Simulation summary

With mBEEF, we obtain for AgInSiS₄ (#82) a m_e* of 0.38 m_0.
With PBEsol, we obtain for ordered In₀.₂Ga₀.₄Al₀.₄As (#160) a m_e* of 0.04 m_0.
Calculations on K₂AcSbTe₄ (#10) with BLYP yield a m_e* of 0.24 m_0.
Calculations on SrCa₂N₂ (#164) with PBEsol+SOC yield a m_e* of 0.25 m_0.
Calculations on InAl₂As₃ (#31) with PBEsol yield a m_e* of 0.07 m_0.
With LDA, we obtain for LiNa₂BN₂ (#139) a m_e* of 0.48 m_0.
Calculations on SrPbTeO6 (P312) with PBEsol yield a m_e* of 0.41 m_0.
Calculations on MgWO4 (P21/c) with r2SCAN+rVV10 yield a m_e* of 2.27 m_0.